| formula | space group | theory | spin moment of Mo [μB] |
|---|---|---|---|
| molybdenum tribromide | Pmmn | HSEsol | 1.95 |